Computed values

decomposition of CH3CH2I* to C2H5* + I* on the (0001) surface of ruthenium precovered with ethylbenzene at 1.3 molecules per square nanometer, 1.59 nm² cell, PhEt: ethylbenzene by optB88-vdW//rev-vdW-DF2 (remark: the same calculation in rev-vdW-DF2 missed its lab check on clean surfaces' barriers; any barrier to entering the layer is left out) → transition-state energy referenced to the vapor-phase reactant -0.85 eV